When Ge (space group Fd-3m) (under a constant hydrostatic pressure of 4 GPa, in shear on (111) along [11-2], other stresses relaxed, stress and strain counted from the hydrostatic state) is calculated with r²SCAN, the shortest Ge-Ge distance (among the unstrained crystal's neighbours, at the highest stress) is 2.41 Å and the longest Ge-Ge distance (among the unstrained crystal's neighbours, at the highest stress) is 2.46 Å.